## tetragonal V<sub>2</sub>CoOs [P4/mmm]
HSE06 hybrid DFT results
remark: doubtful: it includes the strain energy of another functional's geometry
energy of mixing from VCo and VOs in the Pm-3m structure: -86.55 meV/atom